Compound; Space group; Case; Functional; Effective mass of electrons [mₑ]; expt.
zinc-blende Si0.5Ge0.5; -; under 1.5 GPa; PBEsol; 0.26; -
antifluorite K2Se; -; -; PBEsol; 0.32; -
cubic BAs; F-43m; -; PBEsol; 0.30; -
BaMg2Sb2; P-3m1; at 1.5 GPa; LDA (VWN); 0.31; -
AlScP2; P3m1; -; PBEsol; 0.74; -
TiSiC2; P-4m2; (110) in-plane biaxial strain of +2%, no out-of-plane cell relaxation; BLYP; 0.53; -
HfSiS4; I41/amd; -; BLYP; 0.36; -
Li4Cl3F; Pm-3m; -; LDA; 0.48; -
AlB2N2P; I-4m2; -; r2SCAN; 0.35; -
GaP; -; -; WC; 0.31; electron mass = 0.34 m_e (minimum on [100] axis, liquid-helium temperature)
ordered Cs0.75Na0.25I; Pm-3m; -; LDA; 0.36; -
GaScYN3; P3m1; -; PBEsol; 0.35; -
AlAs; -; uniaxially strained by -2% along [111]; LDA; 0.39; unstrained AlAs (F-43m): electron mass = 0.71 m_e (density-of-states, X minimum)
T2-Al2MgC2; P-3m1; uniaxially strained by +1% along [11-20]; PBEsol; 0.36; -
zinc-blende BeSe; F-43m; -2.25% biaxial strain in the (001) plane, other dimensions held; PBEsol; 0.33; -
3C-SiC; F-43m; (001) in-plane biaxial strain of -3.6%; revTPSS; 0.28; unstrained SiC (zincblende, F-43m): electron mass = 0.31 m_e